First-principles data

[GW (G₀W₀@HSE06)] CdZnNaKSbP (space group P3m1, trigonal): calculated band gap E_g = 1.14 eV
[evGW0@PBEsol] SnSr2Te3 (space group P-3m1, trigonal): calculated band gap E_g = 2.05 eV